Compound, Space group, System, Theory, Remark, Result
LaZn2GeC, Cmcm, -, MACE-MPA-0 (machine-learned potential), -, volume 17.8 Å^3/atom
tetragonal KBe4As3, "P4/mmm, tetragonal", -, GW (G₀W₀@HSE06), -, computed minimum vertical band gap 1.828 eV
orthorhombic Rh5RuAl6, "Cmmm, orthorhombic", -, DFT-LDA, -, volume 12.9 Å^3/atom
Co3PtNi2, P3m1, -, DFT-LDA, doubtful, "spin-orbit-induced magnetic anisotropy energy (positive for an easy axis) 0.144 meV atom⁻¹; MCA energy density (+ easy axis, − easy plane) 2.079 MJ/m³"
monoclinic ordered Sn0.2Ge0.8Se, "C2/m, monoclinic", uniaxial strain ε = -1% along [100], MACE-MPA-0 (machine-learned potential), -, volume 23.5 Å^3/atom
rhombohedral Fe6Co, "R-3m, rhombohedral", -, r2SCAN meta-GGA, -, heat of formation -0.08 eV/atom
rhombohedral PbSi7C3Ge5, "R3m, rhombohedral", external pressure of 8 GPa, DFT (PBEsol), -, density of states within about 0.4 eV of the Fermi energy 0.145 states/eV per atom
orthorhombic VPd4Au3, "Fmmm, orthorhombic", "-3% equibiaxial strain in (001), other strain components zero", DFT (PBEsol), -, density of states within about 0.4 eV of the Fermi energy 0.748 states/eV per atom; highest spin magnetic moment among all atomic sites 1.151 Bohr magnetons; mean in-plane stress (negative in compression) -14.92 GPa
tetragonal Ba2GaO3Br, "P4/nmm, tetragonal", -, DFT (PBEsol), -, lowest optical phonon frequency at Γ (imaginary shown as negative) 35.94 cm⁻¹; mean high-frequency relative permittivity 4.479; static refractive index n(0) averaged over directions 2.116; optical anisotropy Δn (ne − no) -0.066
trigonal La2AsBr2, "P-3m1, trigonal", -, vdW-DF-C09, -, density of states within about 0.2 eV of the Fermi energy 0.351 states/eV per atom
tetragonal RbMg4Bi3, "P4/mmm, tetragonal", -, r2SCAN meta-GGA, -, electron effective mass 0.38 m_0
rhombohedral Ag3TeS3F, "R3m, rhombohedral", -, r2SCAN meta-GGA, without LO-TO splitting, ω_max(Γ) 365 cm⁻¹
monoclinic Hf2O3, "C2/m, monoclinic", -, r2SCAN meta-GGA, -, cell parameter a 5.376 Å; lattice parameter b 9.167 Å; unit-cell edge length c 5.426 Å; volumetric mass density 10.46 g/cm3; avg. NN distance rNN 2.135 Å; conventional-cell β 105.8 degrees
Al5P2As3, I-4m2, -, B3PW91, -, computed minimum vertical band gap 2.715 eV
trigonal KCdCrBr6, "P312, trigonal", "+1% equibiaxial strain in (0001), other strain components zero", DFT (PBEsol), -, highest spin magnetic moment among all atomic sites 2.881 Bohr magnetons; E_strain 0.958 meV atom⁻¹; mean in-plane stress (negative in compression) 0.510 GPa
trigonal NbW2S4Se2, "P-3m1, trigonal", -, rev-vdW-DF2, -, volume 19.0 Å^3/atom
triclinic C8H12S4, "P-1, triclinic", -, rVV10, doubtful, hole effective mass mh* harmonically averaged over directions 1.995 m_0
tetragonal Ag2FeCuP2O8, "P-4, tetragonal", same cell size and shape as Ag2FeCuAs2O8, r2SCAN meta-GGA, -, magnetization M 0.36 Bohr magnetons per atom
rhombohedral Mo7Co6, "R-3m, rhombohedral", -, DFT (PBEsol), -, heat of formation -0.06 eV/atom
triclinic NiPtAl12, "P-1, triclinic", -, PET-OMat-S (machine-learned potential), -, lowest optical phonon frequency at Γ (imaginary shown as negative) 42.63 cm⁻¹
monoclinic C12H4Br4O2, "P21/c, monoclinic", external pressure of 6 GPa, r²SCAN0, -, computed minimum vertical band gap 2.133 eV
Sc2Zr2O7, Fd-3m, -, r2SCAN meta-GGA, -, electron effective mass 0.71 m_0
orthorhombic WRu6, "Immm, orthorhombic", -, PET-OMAD-S (machine-learned potential), -, lowest optical phonon frequency at Γ (imaginary shown as negative) 24.15 cm⁻¹
Ru3Pt2NiAl2, P4/mmm, +5.4% shear strain between [001] and [110], HSE06 hybrid DFT, -, computed electronic band gap 0.00 eV
orthorhombic Nb3FeCu, "Fmmm, orthorhombic", biaxially strained by -2.25% in the (001) plane, r2SCAN meta-GGA, -, computed electronic band gap 0.00 eV
monoclinic Nb2Co7, "C2/m, monoclinic", biaxially strained by -1.6% in the (100) plane, DFT (PBEsol), -, density of states within about 0.2 eV of the Fermi energy 1.520 states/eV per atom; spin polarization near EF -41.31 %; highest spin magnetic moment among all atomic sites 0.865 Bohr magnetons; mean in-plane stress (negative in compression) -4.256 GPa
rhombohedral Sc6UO12, "R-3, rhombohedral", -, PBEsol+SOC, -, hole effective mass mh* harmonically averaged over directions 3.025 m_0
In2Ga7, P-31m, -, r2SCAN meta-GGA, -, volume 20.3 Å^3/atom
rhombohedral Hf5Al2C3, "R-3m, rhombohedral", -, MACE-MPA-0 (machine-learned potential), -, elastic stiffness coefficient c44 104.4 GPa; Poisson's ratio (Hill) 0.229; vL (polycrystal) 5.453 km/s; transverse elastic wave velocity in the polycrystal 3.232 km/s; Debye temperature from elastic wave velocities 424.6 K
orthorhombic MgSc5Ni3Au3, "Imm2, orthorhombic", -, MS-B86bl, -, density of states within about 0.4 eV of the Fermi energy 0.610 states/eV per atom
Hg2Cd4S3Se3, P3m1, +0.8% biaxial strain in the (0001) plane, B3LYP, -, computed minimum vertical band gap 1.228 eV
AgCuHgGeS4, I-4, -3% uniaxial strain along [100], PET-MAD-S 1.6 (machine-learned potential), -, E_strain 1.783 meV atom⁻¹; stress along the uniaxial loading direction (positive for tension) -0.898 GPa